| formula | space group | functional | remark | result |
|---|---|---|---|---|
| Ho$_8$Mg$_5$Ni$_6$ | P4/mbm, no. 127 | r2SCAN | 4f moments left out | magnetic moment 0.00 μB per atom |
| Sc$_6$Sb$_5$Se | C2/m, no. 12 | r2SCAN+rVV10 | 100% if the elements aren't told apart | share of the equilibrium shape on its main form of face 67 % |